Simulation summary

rSCAN run on NiPtSi [I4̄m2], on the lattice of PtPdSi finished: magnetization M = 0.1 Bohr magnetons per atom